Computed values

the reaction CH2OH* → HCHO* + H* on Si-terminated CoSi2(111)
functional: rev-vdW-DF2
remark: this method missed its lab check
ETS − EIS, with the adsorbed reactant as initial state: 0.77 eV

loss of one H atom from adsorbed CH3CHC(O)CHCHC to the Rh(211) surface, leaving CH2CHC(O)CHCHC* and H*
functional: r2SCAN+rVV10//rev-vdW-DF2
remark: the same calculation in rev-vdW-DF2 missed its lab check; the slab's lower magnetic state isn't used
ETS − EIS, with the adsorbed reactant as initial state: 0.25 eV

the reaction C2H2* → 2 CH* on Ru(10-15)
functional: r2SCAN+rVV10//rev-vdW-DF2
remark: the same calculation in rev-vdW-DF2 missed its lab check
ETS − EIS, with the adsorbed reactant as initial state: 1.11 eV
ETS − E(gas-phase reactant): -2.54 eV

the reaction MoO2(acac)* → MoO(acac)* + O* on Mo(111), acac: acetylacetonate
functional: RPBE//rev-vdW-DF2
ETS − EIS, with the adsorbed reactant as initial state: 0.69 eV

SiHOCH3(ads) → CH3O(ads) + SiH(ads) on NbSi2(10-12) with Si termination
functional: r2SCAN+rVV10//rev-vdW-DF2
remark: the same calculation in rev-vdW-DF2 missed its lab check; the surface itself rearranges
ETS − EIS, with the adsorbed reactant as initial state: 0.26 eV

Al–ligand bond cleavage on Al-terminated RuAl(100) (Al(CH3CH(CH2)CH3)Cl* → AlCl* + CH3CH(CH2)CH3*)
functional: optB88-vdW//rev-vdW-DF2
remark: the same calculation in rev-vdW-DF2 missed its lab check
ETS − EIS, with the adsorbed reactant as initial state: 0.81 eV

dissociation of adsorbed NH into adsorbed H and N on NH-covered Ir(111) (precoverage 7.8 nm⁻²), in-plane cell area 1.03 nm²
functional: optB88-vdW//rev-vdW-DF2
remark: the same calculation in rev-vdW-DF2 missed its lab check on clean surfaces' barriers
ETS − EIS, with the adsorbed reactant as initial state: 1.01 eV
reverse activation barrier from the separately adsorbed products: 1.15 eV
ΔEa,app (covered − clean), with gas-phase reference states: 1.09 eV

iodine transfer from adsorbed SiI3OH to the Si-terminated (10-11) surface of hexagonal MoSi2 to form adsorbed SiI2OH
functional: rev-vdW-DF2
remark: this method missed its lab check
ETS − EIS, with the adsorbed reactant as initial state: 0.62 eV
ETS − E(gas-phase reactant): -0.20 eV

the reaction SiH2CH3* → CH3* + SiH2* on Cu(111)
functional: r2SCAN+rVV10//rev-vdW-DF2
remark: the same calculation in rev-vdW-DF2 missed its lab check
ETS − EIS, with the adsorbed reactant as initial state: 1.33 eV

decomposition of chemisorbed or physisorbed SiHCl3 to surface-bound SiCl3 and H on Ni/Si-terminated NiSi(111)
functional: rev-vdW-DF2
remark: this method missed its lab check
ETS − EIS, with the adsorbed reactant as initial state: 0.30 eV
ETS − E(gas-phase reactant): -0.11 eV

Mo(HBr)N_ads → MoN_ads + HBr_ads on Mo2N(001) (β phase, Mo/N surface termination)
functional: optB88-vdW//rev-vdW-DF2
remark: the same calculation in rev-vdW-DF2 missed its lab check; the top lies below the separated reactants or products
ETS − EIS, with the adsorbed reactant as initial state: 0.21 eV